Crystal	Space group	Functional	Remark	CBM effective mass [m0]
In3VO4	Imm2	HSE06	doubtful	0.40
BeRbBr2Cl	Cmc2_1, #36	r²SCAN	-	0.40
BaCsSb	P4/nmm, #129	r²SCAN	-	0.29
HgCaO2	P6_3/mmc, #194	r2SCAN+D3(BJ)-ATM	-	0.59
Mg2Cd2SeTe3	Fmm2	MVS	-	0.22
MgCaS2	P4/mmm, #123	HSE06	-	0.33
InK2F5	P4/mmm, #123	SG4	-	0.68
Lu2S2Te	Immm	revTPSS	-	0.32
In2GeBr2I2	C2/m, #12	PBEsol	-	0.49
WPbRaO6	P312, #149	mTASK	-	0.54
Cu2BaSiTe3Se	Cm, #8	PBEsol	-	0.15
SnAu2BaSe4	I222, #23	TASK	-	0.56
Al2Cd2Se3Te2	P-3m1, #164	SCAN	-	0.33
SrYNO	P4/mmm	SCAN	doubtful	0.28
Tl2MgSiTe4	I-42m, #121	PBEsol	-	0.31
GaAlTe5	I-4, #82	PBEsol+D3(BJ)	doubtful	0.42
CaPb2Br6	C2/m	vdW-DF-C09	-	0.50
Na2AgCl3	Immm	r²SCAN	-	0.40
TlNa2Cl3	Immm, #71	r2SCAN+SOC	-	0.83
ZnCdMg4O6	P-3m1, #164	PBEsol	-	0.36
Li2CsSb	R-3m, #166	rMGGAC	-	0.36
GaNaRb2I4	P2/m, #10	PBEsol	-	0.49
GaYO3	R-3c, #167	r²SCAN	-	0.53
In2RbCsI6	Cm, #8	AM05	doubtful	1.25
Ba3GeO5	P-43m, #215	MS1	-	0.43
HfLiNaF6	P312, #149	PBEsol	doubtful	0.61
Pb2RaBaF8	P4/mmm, #123	PBEsol	-	0.51
CsNaI2	P4/nmm	r2SCAN+D4	-	0.34
Sc2MgSiO6	R3, #146	r2SCAN+D3(BJ)-ATM	-	2.51
TaTlSr2O6	Fm-3m, #225	AM05	-	0.36
GaSc6N7	R-3, #148	r²SCAN	-	0.32
ordered Mg0.4Zn0.6O	Imm2, #44	r²SCAN	-	0.28